First-principles data

RuWNbC₃ (No. 8) by PET-OMAD-S (machine-learned potential) → wavenumber of the lowest-lying optical phonon at the Brillouin zone centre (negative if imaginary) 181.8 cm⁻¹
NiCu3 (Cmmm) by PET-OMat-S (machine-learned potential) → energy relative to the I4/mmm phase -2.07 meV/atom